Calculated properties

Crystal  Case  Method  Remark  d_avg of the bonds involved in the stretching mode [angstrom]
silylated α-cristobalite SiO2(101) (OSiMe3 coverage 2.4 nm⁻², OH coverage 2.4 nm⁻²)  band of the Si-O stretch of O bonded to Hf and Si (mixed with the Hf-O stretch of O bonded to Hf and Si; one mode per cell) at the reacting site after the step O-H* + HfCl4 → O-HfCl3* + HCl, 1.6 nm² cell  rev-vdW-DF2  one of several forms of this termination; the product may have lower forms  1.644